Simulation summary

1. Ag (space group Fm-3m), freestanding 0.71 nm thick membrane with (111) surface orientation, made, 3 atomic layers, with 6.9 F atoms/nm² adsorbed in an ordered layer on the top face, 300 K, current along [1-21]: r2SCAN (remark: not checked against measurements) ballistic electrical conductance per unit width with a rigid -0.2 eV shift of the Fermi level 6.49 G₀/nm, ballistic electrical conductance per unit width with a rigid -0.1 eV shift of the Fermi level 6.62 G₀/nm, ballistic electrical conductance per unit width with a rigid +0.1 eV shift of the Fermi level 6.54 G₀/nm, ballistic electrical conductance per unit width with a rigid +0.2 eV shift of the Fermi level 6.69 G₀/nm
2. m-HfO2, pair made of C on the O site and La on the Hf site (C_O–La_Hf), on the O site with 4 Hf neighbours at a mean 2.20 Å, net spin 1 μB at charge 0 and 0 μB at charge -1: HSE06 + one-dimensional multiphonon theory (remark: the host also self-traps holes; other routes probably dominate; such values missed their lab check badly, and real capture can be far faster) direct MPE hole capture cross section at room temperature (initial charge -1) 3.7e-24 cm², direct MPE hole capture cross section at 450 K (initial charge -1) 9.3e-23 cm², direct multiphonon hole capture coefficient at room temperature for the defect in charge state -1 2.5e-17 cm³/s, activation energy of the hole capture cross section near 300 K for charge state -1 0.18 eV
3. Langmuir–Hinshelwood step Ru(acac)2* + O* → Ru(acac)* + CH3C(O)2CHC(CH3)O* over Ru(10-11), acac: acetylacetonate: r2SCAN+rVV10//rev-vdW-DF2 (remark: the same calculation in rev-vdW-DF2 missed its lab check; the path may rise further; a much lower path may exist; only an estimate, as no saddle converged) barrier height from the separately adsorbed reactants 2.40 eV
4. In-Ga-O in the amorphous phase (In:Ga at. ratio 3:1), O atom (bonded to 2 In and 1 Ga at 1.87 to 2.18 Å), defect-free, quenched sample 5: LAK on r2SCAN geometries (remark: such values missed their lab check; a learned potential made the glass) oxygen-17 quadrupolar coupling C_Q 4.46 MHz
5. Ga-Zn-O in the amorphous phase (Ga:Zn at. ratio 2:1), O atom (neighbours Ga at 1.86 Å (which has 4 O), Ga at 1.86 Å (4 O), Ga at 2.04 Å (5 O)), defect-free, quenched sample 7, 1 eV broadening, energy scale calibrated to ZnO's measured peak: r2SCAN with a full core hole (remark: such values missed their lab check; a learned potential made the glass) onset energy of the oxygen K-edge NEXAFS spectrum at the 0.25 Mb level 532.61 eV, spectral centroid Ec of the oxygen K-edge absorption in the range 528 to 548 eV 538.63 eV, O K-edge absorption peak energy (single peak) 534.9 eV
6. missing O atom near the interface of SiO2 on a relaxed Si0.25Ge0.75(001) substrate, 1.6 Å into the amorphous SiO2 from interface 2, at a site bonded to 2 Si: HSE06 (remark: one site in one model) M_tot (spin) for charge state +1 1 μ_B, shortest Si···Si separation across the vacancy, charge state +1 3.93 angstrom, peak single-atom spin from Hirshfeld population analysis, on Si, in the +1 charge state 0.54 μ_B
7. amorphous In-Ga-Zn oxide (In:Ga:Zn = 10:1:1), In atom (bonded to 5 O; 3.75 Å from the defect) at interstitial H (charge +1; as a hydroxyl; nearest metals In at 2.6 Å, In at 2.6 Å, Zn at 2.7 Å, In at 2.8 Å and In at 3.3 Å): r2SCAN (remark: not checked against measurements; a learned potential made the glass; without the cell's charged background, about 0.2 eV higher per unit of positive charge; with the core hole its sign may differ) initial-state ΔBE(In 1s) vs. the In mean in the defect-free film 0.12 eV, initial-state contribution to the In 1s binding energy shift, referenced to the same atom with no defect present 0.07 eV
8. SiC (space group F-43m), in shear on (110) along [1-10], other stresses relaxed: PBEsol (remark: not checked against measurements; another distortion may set in much earlier) critical engineering shear strain at the stress peak 49 %
9. TiSi2O6 in the amorphous state, reaction Si-O + NH3 → Si-NH2 + H-O of one molecule with one Si-O bond, lowest found in a search over such bonds: r2SCAN+rVV10 (remark: barely checked against measurements; a learned potential made the glass; probably about 0.2 eV too low, to judge by coupled cluster on molecules; the search is unsure in glasses with a metal) transition-state energy relative to the gas-phase molecule and pristine glass -0.18 eV
10. the reaction H2* + I* → HI* + H* on Sc/Si-terminated ScSi(010) (axes c < a < b): harmonic transition-state theory on rev-vdW-DF2 (remark: this method missed its lab check on barriers) log10 of the site-normalized forward rate constant in s⁻¹ at unit coverages, 200 °C -8.0, log10 of the site-normalized forward rate constant in s⁻¹ at unit coverages, 300 °C -4.6, log10 of the site-normalized forward rate constant in s⁻¹ at unit coverages, 400 °C -2.3, log₁₀(k_−1/s⁻¹), reverse step, per site with θ = 1 for each reacting adsorbate, T = 300 °C 12.1
11. P replacing Ru at the Σ7 (321) symmetric tilt boundary about [-111] in CsCl-type RuAl, substituting on the most compressed Ru site, one solute atom per 1.00 nm²: r2SCAN (remark: not checked against measurements) E_seg relative to a substitutional site in bulk RuAl (negative if bound) -1.36 eV
12. HfC (space group Fm-3m), Mn migration by the vacancy mechanism, on Hf's site, paired with a vacancy of Hf: optB86b-vdW on r2SCAN geometries (remark: not checked against measurements; a lower path may be missing; activation energies built on it missed their lab check) 3D migration barrier 4.88 eV, peak energy of the highest impurity–vacancy exchange step, measured from the most strongly bound impurity–vacancy pair 4.34 eV
13. perovskite BaTiO3 with 1 Zn_Ti and 2 Ta_Ti substitutions in 8 formula units, lowest arrangement found, stress-free, space group Cm: DD-PBE0 on r2SCAN+rVV10 geometries (remark: not checked against measurements) computed bandgap 3.57 eV
14. Si/Ti-terminated C54-TiSi2(131) with one Ti atom at 2.8 Å depth replaced by W, axes a < b < c: rev-vdW-DF2 distance between W and the closest Ti atom 3.13 angstrom
15. amorphous In-Ga oxide (In:Ga = 2:1), O atom (bonded to 4 In; 3.51 Å from the defect) at an O vacancy (charge 0; the missing O was bonded to 2 In and 1 Ga; nearest metals In at 1.6 Å, Ga at 1.7 Å, In at 2.6 Å, In at 3.3 Å and In at 3.6 Å): r2SCAN (remark: such values missed their lab check; a learned potential made the glass) oxygen-17 quadrupolar coupling C_Q -1.86 MHz, asymmetry ηQ of the quadrupole coupling tensor 0.65
16. HfSiO4 (space group I41/amd), N on O's site next to Y on Hf's site, charge 0, spin 1, about Cs symmetry, nucleus: Y with 7 O at 2.19 to 2.38 Å and 1 N at 2.68 Å, part of the defect, 2.68 Å from the atom with the most spin: r2SCAN on HSE06 geometries N↑ − N↓ in the atom's Voronoi cell 0.012 electrons
17. In-Ga-O in the amorphous phase (In:Ga at. ratio 1:2), O atom (bonded to 1 In and 3 Ga; 3.13 Å from the defect) at an O vacancy holding one H (charge +1; as H on metal; the missing O was bonded to 3 Ga; nearest metals Ga at 1.9 Å, Ga at 2.3 Å, Ga at 2.7 Å, Ga at 2.9 Å and Ga at 2.9 Å): LAK on r2SCAN geometries (remark: such values missed their lab check; a learned potential made the glass; the sign means little, as η is near 1) oxygen-17 quadrupolar coupling C_Q -3.06 MHz
18. a-Si3N4 with 4.3 NH2/nm² and 4.3 NH/nm², etch step (*N)Si(OH)3 + H2O(g) → *NH + Si(OH)4(g) (H2O breaking the last Si-N back bond, with a neighbouring group of the surface as the proton's relay; once the site has reacted with 2 H2O), at the Si that starts bonded to O at 1.63, O at 1.64, O at 1.64 and N at 1.71 Å, whose 1.71 Å bond breaks, 1.16 nm² cell: transition-state theory on HSE06-D3(BJ)//r2SCAN+rVV10 (remark: r2SCAN+rVV10 missed its lab check on barriers; a lower path may exist; its edge-sharing tetrahedra may be unusually reactive; one patch of a glass that a learned potential made; one site of one small amorphous model; the surface is metastable, as it has a lower form) log₁₀ of the barrier-crossing rate (s⁻¹ per free site) from the gas phase at 25 °C and 1 Torr -52.1, log₁₀ of the barrier-crossing rate (s⁻¹ per free site) from the gas phase at 250 °C and 1 Torr -28.9, log₁₀ of the barrier-crossing rate (s⁻¹ per free site) from the gas phase at 600 °C and 1 Torr -16.3, log10 of the rate constant in s⁻¹ for reaction from the adsorbed state at 25 °C -50.5, log10 of the rate constant in s⁻¹ for reaction from the adsorbed state at 250 °C -23.4, log10 of the rate constant in s⁻¹ for reaction from the adsorbed state at 600 °C -8.9
19. Ga-Zn-O in the amorphous phase (Ga:Zn at. ratio 5:1), O atom (bonded to 3 Ga at 1.81 to 2.14 Å), defect-free, quenched sample 7: LAK on r2SCAN geometries (remark: such values missed their lab check; a learned potential made the glass) oxygen-17 quadrupolar coupling C_Q 3.40 MHz
20. a-In–Ga–Zn–O with cation ratio In:Ga:Zn = 2:3:1, O atom (bonded to 3 Ga; 2.97 Å from the defect) at an O vacancy (charge +2; the missing O was bonded to 1 In, 2 Ga and 1 Zn; nearest metals Zn at 2.2 Å, Ga at 2.3 Å, Ga at 2.3 Å, In at 2.5 Å and Ga at 3.3 Å): LAK on r2SCAN geometries (remark: such values missed their lab check; a learned potential made the glass; includes a lasting rearrangement of the glass) oxygen-17 quadrupolar coupling C_Q 6.07 MHz
21. the gas-phase ligand exchange MoO2(acac)2 + SiH2Cl2 → MoO2(acac)Cl + SiH2ClOC(CH3)(CHC(CH3)(O)), acac: acetylacetonate: PBE0-D3(BJ)//ωB97X-D3(BJ) (remark: not checked against measurements; part of the path wasn't followed, so the barrier may be higher) activation enthalpy at 298 K relative to the separated reactants on the singlet surface 77.3 kJ/mol
22. Si2N2O (space group Cmc21), sinoite structure, axes c < b < a, in tension along [100], other stresses relaxed: RPBE (remark: the same calculation in r2SCAN missed its lab check; in r2SCAN an instability sets in before the peak) ideal tensile strength (first maximum of the true stress) 63.7 GPa
23. In-Zn-O in the amorphous phase (In:Zn at. ratio 1:3), O atom (bonded to 4 Zn; 3.37 Å from the defect) at an O vacancy holding one H (charge -1; as H on metal; the missing O was bonded to 2 In and 2 Zn; nearest metals Zn at 2.1 Å, In at 2.2 Å, In at 2.3 Å, Zn at 2.8 Å and Zn at 3.0 Å): LAK on r2SCAN geometries (remark: such values missed their lab check; a learned potential made the glass; it may ionize in a larger cell; metals trap two of the electrons, and in HSE06 such forms are almost never as stable as charge +1; the sign means little, as η is near 1) oxygen-17 quadrupolar coupling C_Q 1.10 MHz
24. Ir (space group Fm-3m), Cu randomly substituted for Ir, 5.8 per 100 lattice sites: r2SCAN on PBEsol geometries Fermi-level DOS per atom 0.87 states/(eV atom)